Simulation summary

r2SCAN+rVV10 run on Ag2Te2S [C2/m] finished: elastic constant (C11) = 62.3 GPa, elastic constant (C12) = 48.2 GPa, elastic constant (C13) = 53.5 GPa, elastic constant (C22) = 61.1 GPa, elastic constant (C23) = 39.8 GPa, elastic constant (C33) = 67.5 GPa
DFT-r2SCAN run on MgZrIr₂ [Fm3̄m, No. 225] finished: elastic constant (C11) = 295 GPa, elastic constant (C12) = 143 GPa, elastic constant (C44) = 110 GPa